Computed values

zircon-type hafnium orthosilicate, substitutional Fe impurity at the Hf site (Fe_{Hf}), charge +1, spin 7/2, about C1 symmetry, nucleus: O with 1 Si at 1.66 Å and 1 Hf at 2.13 Å, 2.82 Å from the atom with the most spin
functional: r²SCAN on HSE06 geometries
quadrupole coupling eQVzz/h of ¹⁷O: -9.52 MHz
net spin on the atom (in its Voronoi cell): 0.609 electrons

alpha-aluminium oxide, Ga-Mg pair (Ga_{Al}–Mg_{Al}), charge +1, spin 1, about C1 symmetry, nucleus: O with 4 Al at 1.88 to 2.05 Å, 7.2 Å from the atom with the most spin
functional: r²SCAN on HSE06 geometries
remark: the sign means little, as η is near 1
quadrupole coupling eQVzz/h of ¹⁷O: -1.44 MHz

monoclinic hafnium dioxide (P21/c), Sc-Li pair (Sc_{Hf}–Li_{i}), charge +1, spin 1/2, about C1 symmetry, nucleus: O with 3 Hf at 2.04 to 2.16 Å, 2.73 Å from the atom with the most spin
functional: DD-PBE0 on HSE06 geometries
remark: the sign means little, as η is near 1
quadrupole coupling eQVzz/h of ¹⁷O: 1.03 MHz

monoclinic ZrO2 (P21/c), Cl on O's site next to Nb on Zr's site, charge +1, spin 1/2, on the O site with 3 Zr at a mean 2.09 Å, about C1 symmetry, nucleus: O with 2 Zr at 2.08 to 2.10 Å and 1 Nb at 2.11 Å, 2.11 Å from the atom with the most spin
functional: r²SCAN on HSE06 geometries
quadrupole coupling eQVzz/h of ¹⁷O: -2.37 MHz
net spin on the atom (in its Voronoi cell): 0.044 electrons

ordered Hf0.5Zr0.5O2 (Pc), N-N pair (N_{O}–N_{O}), polar orthorhombic phase, Hf and Zr in alternate (001) planes, charge +3, spin 1/2, on the O site with 2 Hf and 1 Zr at a mean 2.11 Å and the O site with 2 Hf and 2 Zr at a mean 2.19 Å, about C1 symmetry, nucleus: O with 1 Hf at 2.01 Å and 2 Zr at 2.05 to 2.13 Å, 2.89 Å from the atom with the most spin
functional: DD-PBE0 on HSE06 geometries
remark: the sign means little, as η is near 1
quadrupole coupling eQVzz/h of ¹⁷O: 0.99 MHz

alpha-quartz silicon dioxide (P3221), S-O pair (S_{O}–O_{i}), charge -1, spin 1/2, about C1 symmetry, nucleus: O with 2 Si at 1.62 Å, 2.77 Å from the atom with the most spin
functional: r²SCAN on HSE06 geometries
remark: this charge is never the stable one
quadrupole coupling eQVzz/h of ¹⁷O: -5.67 MHz
net spin on the atom (in its Voronoi cell): 0.023 electrons